{"formula": "amorphous InGaZnO4 of low density (5.24 g/cm³)", "case": "O atom (neighbours Ga at 1.81 Å (which has 3 O), In at 2.15 Å (5 O), In at 2.18 Å (5 O); 2.79 Å from the defect) at an O vacancy (charge +1; the missing O was bonded to 2 Ga and 2 Zn; nearest metals Ga at 1.7 Å, Ga at 1.9 Å, Zn at 2.5 Å, Zn at 3.3 Å and Zn at 3.7 Å)", "xc": "DFT-r2SCAN", "remark": "a learned potential made the glass; this form is never the stable one in HSE06", "s contribution to the local spin moment in the PAW sphere [electrons]": 0.005, "p-orbital spin population in the atom's PAW sphere [electrons]": 0.055}